the aqueous conversion of [Fe(NH2OH)2(H2O)4]²⁺ (octahedral, quintet, ligand bound by 2 O on N, protonated at amine N ×2) to [Fe(NH2OH)2(H2O)3]²⁺ (trigonal bipyramidal, quintet, ligand bound by 2 O on N, protonated at amine N ×2), balanced by liquid water; ligand, in any protonation state: hydroxylamine | ωB97M-V/SMD//B3LYP-D4 with no outer waters (remark: not checked against measurements) | standard Gibbs energy change at 25 °C 7.1 kJ/mol